Computed values

formula & symmetry & theory & remark & result \\
\hline
Lu3ScHfN4 & Cm & r2SCAN & - & shortest distance from Sc to its first shell of neighbours 2.181 Å; longest distance from Sc to its first shell of neighbours 2.430 Å \\
ScAg3As2O8 & C2/m, monoclinic & HSE06 & - & shortest distance from Sc to its first shell of neighbours 2.099 Å; longest distance from Sc to its first shell of neighbours 2.125 Å \\
Sc2Cu6Ge & C2/m, monoclinic & r2SCAN & - & shortest distance from Sc to its first shell of neighbours 2.741 Å; longest distance from Sc to its first shell of neighbours 3.432 Å \\
ScCrW4 & Cm, monoclinic & r2SCAN & - & shortest distance from Sc to its first shell of neighbours 2.767 Å; longest distance from Sc to its first shell of neighbours 3.241 Å \\
Sc2GaSb & Cmcm, orthorhombic & r2SCAN & doubtful: the k-mesh, or the interpolation on it, may be too coarse & shortest distance from Sc to its first shell of neighbours 2.840 Å \\
Sc4AsS4 & C2/m, monoclinic & r2SCAN & - & shortest distance from Sc to its first shell of neighbours 2.536 Å; longest distance from Sc to its first shell of neighbours 2.701 Å \\